First-principles data

compound, theory, W_sep [J/m2], shortest film–substrate distance [angstrom], ΔΦ (film relative to the substrate) [eV]
cubic CoSi(110)/tetragonal TaO2(100), r²SCAN+rVV10, 1.19, 1.72, 0.52